Simulation summary

Task: estimate the ωB97M-V//r2SCAN+rVV10 result for the reaction B(CH3)3(g) → B(CH3)2* + CH3* (dissociative adsorption) at two neighbouring top atoms (bare C and bare C) on otherwise hydrogen-terminated diamond(111) (periodic surface cell, 0.88 nm²) (remark: not checked against measurements; a structure isn't fully relaxed; its electronic state is in doubt).
Answer: energy of adsorption before reaction, with negative values for bound states -0.65 eV and energy of the product relative to the separated reactants -2.96 eV

Q: What does r²SCAN give for monoclinic (P21/c) ZrO2 with La on 3.12% of the cation sites and H on 1.56% of the anion sites (stress-free, one quasi-random Zr31LaO63H cell) (remark: not checked against measurements)?
A: The energy relative to the polar orthorhombic Pca2_1 phase is -36.9 meV per formula unit.

Task: estimate the harmonic transition-state theory on rev-vdW-DF2 result for the reaction Ni(Cp)* + H* → Ni* + CpH* on Ni(111) (remark: this method missed its lab check on barriers; the saddle is only one stage's, and another may be higher; DFT didn't follow the whole path).
Answer: log₁₀(k1/s⁻¹), forward step, per site with θ = 1 for each adsorbed reactant, T = 200 °C 0.9, log₁₀(k1/s⁻¹), forward step, per site with θ = 1 for each adsorbed reactant, T = 300 °C 2.9, log₁₀(k1/s⁻¹), forward step, per site with θ = 1 for each adsorbed reactant, T = 400 °C 4.3 and lg(k_rev/s⁻¹) at 300 °C, site-normalised, unit coverages 10.9

Q: What does r2SCAN+rVV10 give for Al/Fe(100) (single adatom) (remark: this method missed its lab check on barriers)?
A: The lowest hopping diffusion barrier is 0.931 eV and the adatom–substrate atom exchange barrier is 0.989 eV.

Q: What does HSE give for an added F atom (bonded to 1 Al at 1.71 Å; 0.8 Å into the amorphous Al2O3 from the interface) at an As dangling bond (backed by one As, one Ga and one In) with added F (charge -1; spin moment 1 μB; 0.2 Å into the In0.5Ga0.5As from the interface) in a stack of Al2O3/As-terminated In0.5Ga0.5As(001) (remark: one small model of the interface; the alloy is an ordered stand-in; the passivant doesn't stay bonded at the defect; the defect has rebonded away from its first site)?
A: The q_IAO(F) in the ground state is -0.60 e.

Q: What does r²SCAN give for an O atom (bonded to 1 In, 2 Ga and 1 Zn; 3.97 Å from the defect) at interstitial H (charge +1; as a hydroxyl; nearest metals Zn at 2.4 Å, Zn at 2.4 Å, Zn at 2.5 Å, In at 2.8 Å and Ga at 2.8 Å) in non-crystalline In–Ga–Zn oxide with [In]:[Ga]:[Zn] = 1:3:6 (remark: not checked against measurements; a learned potential made the glass; includes a lasting rearrangement of the glass; without the cell's charged background, about 0.2 eV higher per unit of positive charge; with the core hole its sign may differ)?
A: The initial-state O 1s core-level binding energy shift relative to the O average in the defect-free film is 0.86 eV and the initial-state O 1s core-level binding energy shift relative to the same atom in the defect-free structure is 0.42 eV.

Task: estimate the r2SCAN+rVV10 result for a short-circuited ZrB2(0001)/Ga0.67Sc0.33N(0001)/ZrB2(0001) capacitor with a wurtzite film and Zr-terminated electrodes (thickness 8 cation planes, zigzag-chain ordered alloy (minority cation), AlB2-type ZrB2 electrodes strained to the film's lattice, monodomain) (remark: not checked against measurements; an interface reacted; carriers spilled into the film in r2SCAN+rVV10, so barriers and fields reflect a pinned band edge, not the interface).
Answer: ratio of the out-of-plane polarization in the middle of the film to that of the bulk 106 %

Q: What does r²SCAN give for a silicon vacancy (V_Si) in the vicinity of the Si(001)-Si2N2O interface (in Si, 2.3 Å from interface 1, site coordinated by 4 Si, EF at the Si VBM, chemical potential referenced to Si) (remark: one site in one model; includes a wider rearrangement of the stack; not converged with the cell's size; not checked against measurements)?
A: The ΔEf, charge state +2 is 2.76 eV.

Task: estimate the r2SCAN+rVV10 result for a 4-atom W cluster on bare hexagonal La2O3(0001) (adsorption only, no surface reaction) (remark: this method missed its lab check).
Answer: relative energy of the upright or heaped isomer with respect to the flat-lying isomer 0.78 eV

Q: What does HSE06 on r2SCAN+rVV10 geometries give for a HfSe2-supported SnSSe layer (S-Sn-Se upward) in AbC AcB registry (registry given bottom first, anions in caps, strained to a shared lattice constant a) (remark: not checked against measurements)?
A: The vacuum-aligned VBM at Γ (upper-side vacuum) is -5.778 eV, the proportion of the valence-band-edge state localised in layer 1 from the bottom is 100 %, the proportion of the valence-band-edge state localised in layer 2 from the bottom is 0.00 %, the E_CBM(M) − E_vac (top side) is -4.895 eV, the contribution of layer 1 from the bottom to the conduction band minimum is 2 % and the contribution of layer 2 from the bottom to the conduction band minimum is 98 %.

Task: estimate the TASK result for a Si dangling bond (backed by two O and one Si) with P in place of the Si near the interface of SiO2 on Si(111) (1.4 Å into the a-SiO2 from interface 1) (remark: one site in one model; one charge is only metastable; the same calculation in HSE06 missed its lab check).
Answer: energy of the 0/-1 charge transition level above the valence-band maximum of silicon 2.39 eV

Q: What does LAK on r2SCAN geometries give for an O atom (bonded to 2 Ga and 1 Zn; 3.69 Å from the defect) at interstitial H (charge +1; as a hydroxyl; nearest metals Ga at 2.5 Å, Ga at 2.5 Å, Zn at 2.9 Å, In at 3.0 Å and In at 3.9 Å) in non-crystalline In–Ga–Zn oxide with [In]:[Ga]:[Zn] = 1:2:1 (remark: such values missed their lab check; a learned potential made the glass)?
A: The C_Q(¹⁷O) is 4.68 MHz.

Q: What does PBEsol on rescaled r2SCAN geometries give for the Al_Mo–S_Mo defect pair in Mo (molybdenum) (Im-3m) (108-site cell, d = 3.08 Å (sites 2.73 Å apart), no host neighbours in common) (remark: the same calculation in r2SCAN missed its lab check on indium's pairs in Cu and Ag; may not be converged with the k-mesh)?
A: The binding energy (positive for attraction) is -0.143 eV.

Task: estimate the r²SCAN result for Al on the Si site (AlSi) in RhSi (rhodium silicide) (Pnma) (Δμi ≤ 0 and vacancy E_f ≥ 0 as the only bounds on the rich limits, no limits from other compounds) (remark: not checked against measurements).
Answer: dissolution energy of Al from bulk Al (Rh-rich) -1.53 eV and dissolution energy of Al from bulk Al (Si-rich) 0.16 eV

Q: What does r2SCAN+rVV10 with HSE06 band edges give for As at an interstitial site (As(i)) in orthorhombic antimony selenide (at the chemical-potential limit giving the lowest formation energy, Δμ(As) = 0 eV (elemental reference)) (remark: a lower state may be missing; not checked against measurements)?
A: The defect formation energy at the valence band maximum (q = -3) is 4.69 eV and the defect formation enthalpy with the Fermi energy at midgap is 1.27 eV.

Q: What does HSE06 on r2SCAN geometries give for an O atom (bonded to 2 Ga and 1 Zn at 1.82 to 2.02 Å) in non-crystalline In–Ga–Zn oxide with [In]:[Ga]:[Zn] = 1:4:1 (quenched structure 6, no defects) (remark: such values missed their lab check; a learned potential made the glass)?
A: The C_Q(¹⁷O) is 5.09 MHz.

Task: estimate the harmonic transition-state theory on RPBE//rev-vdW-DF2 result for cyclo[CH(O)CHCHCHCHCH](ad) → C6H6(ad) + O(ad) on tungsten (110).
Answer: decadic logarithm of the forward rate coefficient in s⁻¹ at 200 °C 11.2, decadic logarithm of the forward rate coefficient in s⁻¹ at 300 °C 11.6, decadic logarithm of the forward rate coefficient in s⁻¹ at 400 °C 11.9 and lg(k_rev/s⁻¹) at 300 °C, site-normalised, unit coverages -6.2

Task: estimate the r2SCAN+rVV10 result for TMSDMA on the clean Re(0001) surface (molecular adsorption, coverage 0.95 nm⁻²).
Answer: shortest adsorbate–surface N–Re distance 2.42 Å, largest adsorption-induced change in Si-N bond length 0.084 Å, largest adsorption-induced change in C-N bond length 0.031 Å and largest adsorption-induced change in Si-C bond length -0.018 Å

Q: What does HSE give for an O vacancy with added F near the interface of amorphous La2O3 on amorphous SiO2 (6.1 Å into the amorphous La2O3 from interface 1) (remark: one site in one model)?
A: The total spin magnetization in charge state +2 is 1 Bohr magnetons, the minimum bond length at the F atom (F–La bond), charge state +2 is 2.505 Å, the IAO partial charge on F (charge state +2) is -0.55 e and the highest Hirshfeld atomic spin density, on O, q = +2 is 0.48 Bohr magnetons.

Task: estimate the harmonic transition-state theory on rev-vdW-DF2 result for the reaction Al(C2H5)2(Cp)* → Al(C2H5)(Cp)* + C2H5* on Al/Cu-terminated θ-CuAl2(101) (remark: this method missed its lab check on barriers).
Answer: decadic logarithm of the forward rate coefficient in s⁻¹ at 200 °C 7.1, decadic logarithm of the forward rate coefficient in s⁻¹ at 300 °C 7.9, decadic logarithm of the forward rate coefficient in s⁻¹ at 400 °C 8.5, lg(k_rev/s⁻¹) at 300 °C, site-normalised, unit coverages 6.4 and log10 of the reaction probability per gas-surface collision at 300 °C 0.0

Task: estimate the r²SCAN result for 90° Shockley partial dislocation with an Cl interstitial in Si (silicon) (Fd-3m) (Burgers vector 1/6⟨112⟩, line along ⟨110⟩, glide plane (111), core structure: glide set, with the single-period reconstruction, one defect per 15.4 Å of line) (remark: this method missed its lab check; the clean core has a lower form, which was corrected for).
Answer: binding energy to the dislocation in charge state +1 (positive = attractive) 1.55 eV and binding energy to the dislocation in charge state 0 (positive = attractive) 1.71 eV

Q: What does r2SCAN molecular dynamics give for the recoil ejection of Cu from the surface of initially adsorbate-free Cu(111) slab with O added at an areal density of 6.1 nm⁻² (outward normal recoil of Cu (9 Cu-Cu, 1 Cu-O surface bonds, depth 1.13 Å below the top atom), cell area 0.66 nm², 0 K) (remark: this method missed its lab check on differences between elements' cohesive energies; it probably has to squeeze past another atom)?
A: The threshold recoil energy is 6.96 eV and the ratio of threshold recoil energy to frozen-atom removal energy is 1.35.

Task: estimate the TASK result for near-interface O vacancy in GeO2/Ge(110) (at a depth of 0.3 Å in amorphous GeO2 from interface 1, 2-fold coordinated by Ge) (remark: one site in one model; one charge is only metastable; the carrier is trapped on other atoms nearby; the same calculation in HSE06 missed its lab check).
Answer: energy of the 0/-1 charge transition level above the valence-band maximum of germanium 2.55 eV

Q: What does HSE06 ΔSCF on r2SCAN geometries give for an In atom (with a share of the trapped electrons; neighbours O at 2.07, 2.12 and 2.13 Å; nearest metal In at 2.86 Å; 1.89 Å from the defect) at an O vacancy (charge 0; the missing O was bonded to 2 In and 2 Zn; nearest metals In at 1.9 Å, In at 1.9 Å, Zn at 2.2 Å, Zn at 2.3 Å and Ga at 3.4 Å) in amorphous InGaZnO4 (cooled at 3 K/ps) (remark: not checked against measurements; a learned potential made the glass)?
A: The In 3d core-level binding energy shift relative to the In average in the defect-free film is -0.05 eV.